Q: What does PET-OMat-S (machine-learned potential) give for PbCdTe2 (R-3m)?
A: The volume is 32.0 Å³/atom.